Calculated properties

Crystal; Case; Functional; Remark; Highest stable charge state [e]
hafnon (hafnium orthosilicate); silicon-site boron adjacent to hafnium-site titanium (B_Si–Ti_Hf); DFT-HSE06; "the host may rearrange around B_Si–Ti_Hf(+2); shallow levels aren't counted"; 2